Simulation summary

Compound & Symmetry & System & Method & Remark & Result \\
\hline
Ti$_3$InN$_2$ & No. 194 & - & HSE12 & - & density of states within about 0.4 eV of the Fermi level 0.389 states/eV per atom \\
orthorhombic platinum monosilicide & - & Ga at the Si position (GaSi), doped with 25% gallium & LAK & - & density of states within about 0.4 eV of the Fermi level 0.213 states/eV per atom \\
Mg$_3$HgSe$_4$ & No. 215 & Sb at the Se position (SbSe), on 1 of 16 sublattice sites & DFT-HSE06 & doubtful: it includes the strain energy of another functional's geometry & substitution energy 3.31 eV \\
(11$\bar{2}$0) MgPb$_4$S$_2$Se$_3$ surface & No. 160 & film thickness 4.2 Å & r2SCAN+rVV10 & doubtful: the cells may differ in a second way, such as a distortion that only some of them made, so their differences needn't come from the stated change & ionization energy 5.23 eV \\
Ti3Pt2NiGe3 & Imm2 & - & MACE-MPA-0 (machine-learned potential) & - & volume 17.2 Å³/atom \\
MgCd$_4$S$_3$TeSe & No. 6 & - & DFT-HSE06 & - & mean distance from Se to its 4 nearest neighbours 2.607 Å; mean distance from Te to its 4 nearest neighbours 2.757 Å \\
platinum & No. 225 & Mg at a substitutional site (MgPt), on 1 of 27 sublattice sites & optB86b-vdW & doubtful: it includes the strain energy of another functional's geometry & substitution energy -2.53 eV \\
InGa3P2As2 & P-4m2 & neutral H interstitial, 32-atom cell, from the pure elements & MS0 & doubtful: it includes the strain energy of another functional's geometry & defect formation energy 1.75 eV \\